Calculated properties

1. BaIn$_2$Pd$_3$ in P6/mmm, neutral palladium monovacancy (VPd): r2SCAN with the RPA's correction formation energy of a neutral Pd vacancy including the random phase approximation correction 1.59 eV
2. L10 CdPd, neutral palladium monovacancy (VPd): r2SCAN with the RPA's correction formation energy of a neutral Pd vacancy including the random phase approximation correction 1.50 eV
3. Pd2Cu in I4/mmm, neutral Pd vacancy: r2SCAN with the RPA's correction formation energy of a neutral Pd vacancy including the random phase approximation correction 1.63 eV
4. Pd2Si in Fm-3m, neutral Pd vacancy: r2SCAN with the RPA's correction formation energy of a neutral Pd vacancy including the random phase approximation correction 1.97 eV